Computed values

At the LAK on r²SCAN geometries level, an In atom (bonded to 5 O at 2.06 to 2.28 Å) in non-crystalline In-Zn oxide of metal composition In:Zn = 2:1 (defect-free, quenched sample 4) (remark: such values missed their lab check, which had only other elements; a learned potential made the glass; the sign means little, as η is near 1) shows a quadrupole coupling C_Q of ¹¹⁵In of -194 MHz.